formula	symmetry	method	result	experiment
Ba2PtAg3	Fmmm, no. 69	DFT-r2SCAN	theoretical band gap with spin-orbit coupling 0.00 eV	-
La2PdGa10	I4/mmm, no. 139	DFT-r2SCAN	colour CIELAB (L*) 82; colour CIELAB (a*) 1; colour CIELAB (b*) 0.00; colour CIELAB (C*) 1	-
Ta6RhIr	Pm-3, no. 200	DFT-r2SCAN	reflectance (450 nm) 67 %; reflectance (550 nm) 63 %; reflectance (633 nm) 63 %; reflectance (650 nm) 63 %	-
CuMg14NiO16	Pmmm, no. 47	r²SCAN+U	largest spin moment within a sphere 1.67 μB	-
PbI2	P6_3mc, no. 186	r²SCAN shifted to the HSE06 gap+SOC	refractive index at 589 nm (across c) 3.09; refractive index at 589 nm (along c) 2.82	PbI2 (P-3m1): refractive index 2.8 (at 589 nm, in the basal plane), refractive index 2.13 (at 589 nm, along c)
AgHg2I	R3m, no. 160	r²SCAN+rVV10	field gradient Vzz (Ag) 4.43 ×10²¹ V/m²; field gradient's asymmetry (Ag) 0.00; field gradient Vzz (I) -32.4 ×10²¹ V/m²; field gradient's asymmetry (I) 0.00; quadrupole coupling size (I) 539 MHz; highest NQR line (I) 162 MHz	-
Ag2InAsS4	P1, no. 1	DFT-r2SCAN	distance to the next valence band 0.27 eV	-
SrPd5Si2	Immm, no. 71	DFT-r2SCAN	shear modulus 48.3 GPa; Young's modulus 127 GPa; Poisson ratio 0.32; density 8.15 g/cm³; hydrostatic bulk modulus 113 GPa; universal anisotropy index 0.51	-
CsMnF4·2H2O	C2/c, no. 15	DFT-HSE06	sizes of the largest moments within atomic spheres (Mn) 3.29 μB	-
CuFeCm2O6	P2_1/c, no. 14	r²SCAN+U	volume 11.6 Å³/atom	-
Sc4Ni2RhAu	R-3m	DFT-r2SCAN	states at the Fermi level per eV per atom of its element (Sc 3d) 0.55; states at the Fermi level per eV per atom of its element (Ni 3d) 0.49; states at the Fermi level per eV per atom of its element (Rh 4d) 0.25; states at the Fermi level per eV per atom of its element (Au 5d) 0.11	-
MgMoRu2	P4/mmm, no. 123	DFT-r2SCAN	mean Bader basin volume (Mg) 5.1 Å³; mean Bader basin volume (Mo) 13.2 Å³; mean Bader basin volume (Ru) 20.4 Å³	-